{"compound": "Ca1 Cu2 Si2", "space_group": "I4/mmm", "method": "r²SCAN", "calculated density [g/cm3]": 4.62, "energy above the convex hull of competing phases [meV atom⁻¹]": -35, "atomisation energy per atom [eV/atom]": 4.27, "density of states at the Fermi level [per eV per atom]": 0.29}
{"compound": "Ag1 Na1 O6 Ta2", "space_group": "R3", "method": "r2SCAN with the gap of HSE06, with independent particles", "k (film, λ = 193 nm)": 1.14, "optical constant n of the film at a wavelength of 193 nm": 2.51}
{"compound": "Cu3 Ge4 Mg4 Zn1", "space_group": "P-43m", "method": "r2SCAN+rVV10", "calculated density [g/cm3]": 5.22, "energy above the convex hull of competing phases [meV atom⁻¹]": 70, "atomisation energy per atom [eV/atom]": 3.27, "density of states at the Fermi level [per eV per atom]": 0.33}
{"compound": "wurtzite aluminum antimonide", "method": "r²SCAN", "net magnetic moment μ [Bohr magnetons per atom]": 0.0}
{"compound": "F6 Fe1 Li1 Rb2", "space_group": "Fm-3m", "system": "(110) surface", "method": "r²SCAN", "surface energy [J/m^2]": 0.4}
{"compound": "MgNiMnF6", "space_group": "P21/c", "system": "(021) surface", "method": "r2SCAN+U", "surface energy [J/m^2]": 0.7}
{"compound": "Mg2 O8 V2 Zn1", "space_group": "Cmce", "method": "HSE06", "enthalpy of formation [eV/atom]": -2.5}
{"compound": "O15 Ta3 V5", "space_group": "P-1", "method": "r2SCAN+U", "net magnetic moment μ [Bohr magnetons per atom]": 0.4}
{"compound": "Bi2Ti2O7 (bismuth pyrotitanate)", "space_group": "I-42d", "method": "r²SCAN", "volume per atom [A^3/atom]": 13}
{"compound": "Fe2CoAs2P4", "space_group": "P-1", "method": "r²SCAN", "calculated density [g/cm3]": 6.09, "energy above the convex hull of competing phases [meV atom⁻¹]": 52, "atomisation energy per atom [eV/atom]": 4.06}
{"compound": "YInTeSe", "space_group": "R3m", "method": "HSE06+D3", "volume per atom [A^3/atom]": 29}
{"compound": "(S12)(CO2)", "space_group": "R-3m", "method": "HSE06+D3", "volume per atom [A^3/atom]": 24}
{"compound": "Ca4 Ir1 Sr1", "space_group": "I4/m", "method": "r2SCAN, for the best-conducting or the mean polarisation", "remark": "above a zero of ε1 at 4.34 eV that is too damped to count", "energy of the lowest-lying plasmon mode for the most conducting or the mean polarization [eV]": 5.71}
{"compound": "B6 Ra1", "space_group": "Pm-3m", "method": "r2SCAN with spin-orbit coupling", "E_inv (r2SCAN, negative for inverted bands) [eV]": 0.36}
{"compound": "Ca2 Cu1 O6 Te1", "space_group": "P2_1/c", "method": "r2SCAN+U", "maximum atomic magnetic moment μ_max [Bohr magnetons]": 0.73, "saturation magnetization [T]": 0.00, "ferromagnetic stabilization energy relative to the lowest competing magnetic order [meV per magnetic atom]": -2.4}
{"compound": "O4 Pt3 Zn1", "space_group": "P-43n", "system": "(310) surface", "method": "r²SCAN", "remark": "perhaps lowered by a distortion", "surface energy [J/m^2]": 0.9}
{"compound": "Li2PdCuH6", "space_group": "Fm-3m", "method": "PBEsol", "volume per atom [A^3/atom]": 8}
{"compound": "Al1 Cu4 Ga3 Se8", "space_group": "P-4", "method": "r²SCAN", "volume per atom [A^3/atom]": 22}
{"compound": "Al1 Sb1 Te1 Zn1", "space_group": "R3m", "method": "r2SCAN+rVV10", "κ_lat along the a axis at 300 K from the phonon Boltzmann equation in r2SCAN [W m⁻¹ K⁻¹]": 16.90, "BTE-calculated b-direction phonon thermal conductivity κph at 300 K in r2SCAN [W m⁻¹ K⁻¹]": 16.90, "c-axis κ_lat at 300 K from first-principles Boltzmann transport (r²SCAN) [W m⁻¹ K⁻¹]": 15.71, "MFP below which phonons contribute 50% of κ_lat at 300 K (r²SCAN, BTE) [nm]": 100.5, "isotopically pure average lattice thermal conductivity at 300 K (r2SCAN, BTE) [W m⁻¹ K⁻¹]": 17.10, "4ph scattering rate Γ_4ph normalised by the total rate for heat-carrying modes at 300 K (BTE with r2SCAN force constants) [%]": 15.8}
{"compound": "Hf2 N4 Ti1 Zr1", "space_group": "R-3m", "method": "r²SCAN", "volume per atom [A^3/atom]": 11}
{"compound": "Cd2 Ge1 P4 Sn1", "space_group": "I-4", "method": "AMSET without the carriers' screening of phonons (r2SCAN's bands fitted to HSE06's, with spin-orbit coupling)", "Seebeck coefficient calculated with AMSET at 600 K and an electron concentration of 10¹⁹ cm⁻³ [uV/K]": -128, "polar optical phonon scattering rate of electrons in the pure crystal at 600 K [per ps]": 17.9}
{"compound": "In3 S4", "space_group": "P3m1", "method": "r²SCAN", "α²F-weighted log-average phonon energy from r2SCAN [meV]": 18.0, "λL (clean limit, r2SCAN) [nm]": 68, "clean-limit coherence length (r2SCAN) [nm]": 1456, "twice the first moment of the Eliashberg function α²F(ω) in r2SCAN [meV²]": 202}
{"compound": "Ca2 O16 Zr7", "space_group": "Cm", "method": "r²SCAN", "volume per atom [A^3/atom]": 13}
{"compound": "Al3 Ge2 Sb2", "space_group": "R3", "method": "r²SCAN", "volume per atom [A^3/atom]": 27}